Calculated properties

| compound | case | method | remark | result |
|---|---|---|---|---|
| Rh(100) with adsorbed CHCCCH | - | r²SCAN+rVV10//rev-vdW-DF2 | the same calculation in rev-vdW-DF2 missed its lab check | E<sub>ads</sub> (negative if bound) -5.57 eV; formation energy relative to CH<sub>4</sub>(g) and H<sub>2</sub>(g) 4.16 eV |
| CH3 adsorbed on Mo(321) precovered with 2.7 CH2CHCH2 per nm² | 1.11 nm² cell | optB88-vdW//rev-vdW-DF2 | the same calculation in rev-vdW-DF2 missed its lab check on clean surfaces | E<sub>ads</sub> (negative if bound) -2.39 eV; ΔΔE_ads vs. clean surface (positive = weaker binding) 0.37 eV |
| atomic I adsorbed on Si-terminated IrSi(011) (axes b < a < c) precovered with 2.5 CH<sub>2</sub>CHCH<sub>2</sub> per nm² | 1.57 nm² cell | r²SCAN+rVV10//rev-vdW-DF2 | the same calculation in rev-vdW-DF2 missed its lab check on clean surfaces | E<sub>ads</sub> (negative if bound) -2.63 eV; ΔΔE_ads vs. clean surface (positive = weaker binding) 0.05 eV |
| AlCl3 adsorbed on Al/Sc-terminated Al3Sc(111) precovered with 2.5 (MeCp) per nm² | 2.03 nm² cell | rev-vdW-DF2 | this method missed its lab check on clean surfaces; the surface itself rearranges; the layer rearranges into a higher form than its reference, and a lower one may exist; an adsorbed state may be short-lived; it may split as it lands; may include a further rebuilding of the surface | E<sub>ads</sub> (negative if bound) -1.36 eV |